Simulation summary

With PBEsol on HSE06 geometries, we obtain for Hg on Si's site in 4H-SiC (P63mc) (4H polytype, charge +1, spin 3/2, on the hexagonal site of Si, about C3v symmetry) a N↑ − N↓ summed over all C atoms of 2.45 electrons, a N↑ − N↓ summed over all Hg atoms of 0.28 electrons and a N↑ − N↓ summed over all Si atoms of 0.26 electrons.